Computed values

* F6 Hf1 K1 Na1 [P-31c]: r2SCAN shifted to the HSE06 gap refractive index at 589 nm (E ⊥ c) 1.39, refractive index n_c at 589 nm 1.38
* Cs1 F7 Hg2 Na2 [I4/mmm]: r2SCAN shifted to the HSE06 gap refractive index at 589 nm (E ⊥ c) 1.63, refractive index n_c at 589 nm 1.61
* lead monosulfide [Pnma]: r2SCAN shifted to the HSE06 gap+SOC refractive index n_a at 589 nm 3.99, refractive index along the b axis at 589 nm 4.76, refractive index n_c at 589 nm 4.48 [measured: PbS (Fm-3m): refractive index 3.91 (average index), refractive index 3.91 (average index, visible light)]
* CaBi2TcO6 [P21/c]: r2SCAN shifted to the HSE06 gap refractive index along the b axis at 589 nm 2.51, 589 nm refractive index for polarization 52° off the c-axis 2.52, 589 nm refractive index along an indicatrix axis inclined at 18° to a 2.56